DFT results

| formula | symmetry | system | functional | remark | substitution energy E_sub [eV] |
|---|---|---|---|---|---|
| Si2GeSn | Pmm2 | As substituting for Sn (next to 2 Ge and 2 Sn), 1 in 8 | GGA-PBEsol | - | 0.00 |
| CuAl₅ | P3̄m1 | Mn substitutional on Cu, 1 of 4 replaced | rev-vdW-DF2 | doubtful: it includes the strain energy of another functional's geometry | 0.06 |
| A15 Ti₃Pt | - | vanadium substitutional on Pt, 1 of 8 replaced | r2SCAN+SOC | - | 3.48 |
| ScSbSe₃ | - | Ge substitutional on Sb in a sheet, 1 of 4 replaced | HSE | doubtful: it includes the strain energy of another functional's geometry | 0.53 |
| Cu₂ZnSiS₂Te₂ | C2 | Se substitutional on Te, 1 of 8 replaced | r2SCAN+D4 | - | -0.55 |
| Mg₄CuGa | I422 | In substitutional on Mg, 1 of 16 replaced | r²SCAN | - | -0.09 |
| Ba₅SrMg₄ | P4/mmm | Li substitutional on Mg (site 1 of 2), 1 of 16 replaced | r2SCAN+SOC | doubtful: it includes the strain energy of another functional's geometry | 0.13 |
| cubic yttria | Ia3̄ | Au substitutional on Y (site 1 of 2), 1 of 16 replaced | r²SCAN | - | 10.96 |
| Ti₂IrSi₂ | C2/m | Ru substitutional on Ir, 1 of 6 replaced | HSE | doubtful: it includes the strain energy of another functional's geometry | 0.41 |
| SiGe | Pmm2 | Co substituting for Si (site 3 of 5), 1 in 16 | r2SCAN+rVV10 | - | 1.79 |
| CdSiN₂ | I4̄2d | Sb substitutional on Si, 1 of 8 replaced | mBEEF | doubtful: it includes the strain energy of another functional's geometry | 5.73 |
| WPt2 | Immm | Zr substituting for W, 1 in 9 | PET-OMat-S (machine-learned potential) | - | -1.94 |
| Ca₂RuZn₃ | R3̄m | Na substitutional on Ca, 1 of 8 replaced | PET-OMAD-S (machine-learned potential) | - | 0.78 |
| Mg₅Ag₂Zn | Pbam | Li substitutional on Zn, 1 of 4 replaced | r²SCAN | - | -0.02 |
| Ba₃ZrRu₂O₉ | P6₃/mmc | S substitutional on O (next to 2 Ru), 1 of 18 replaced | r²SCAN | - | 2.59 |
| TiSnPt₂S₈ | P2/m | Rh substitutional on Pt (site 1 of 2), 1 of 4 replaced | LAK | doubtful: it includes the strain energy of another functional's geometry | 0.48 |
| Ti₅Cu | Cmmm | Pt substitutional on Cu, 1 of 6 replaced | r2SCAN+rVV10 | - | -2.15 |
| Ca₂PdAu₃In₂ | P3m1 | Na substitutional on Ca (14-fold site), 1 of 8 replaced | GGA-PBEsol | - | 1.56 |
| CaCu₄In | F4̄3m | Sr substitutional on Ca, 1 of 4 replaced | GGA-PBEsol | - | 0.62 |
| W₂S₂SeTe | P3m1 | Bi substitutional on Te (site 2 of 2), 1 of 6 replaced | GGA-PBEsol | doubtful: it includes the strain energy of another functional's geometry | 1.18 |
| HfSiC₂ | P6₃mc | B substitutional on Si (site 2 of 2), 1 of 12 replaced | r²SCAN | - | 3.55 |
| Ba₂MgAu₃Ge₄ | P4̄m2 | Ga substitutional on Ge (site 1 of 3), 1 of 16 replaced | r2SCAN+D3(BJ)-ATM+SOC | doubtful: it includes the strain energy of another functional's geometry | -0.30 |
| CaCuO₂ | P4/mmm | Ag substitutional on Ca, 1 of 8 replaced | GGA-PBEsol | - | 6.70 |
| La5Rh2Ge | Fmmm | Sn substituting for Ge, 1 in 4 | MS1 | doubtful: it includes the strain energy of another functional's geometry | -0.15 |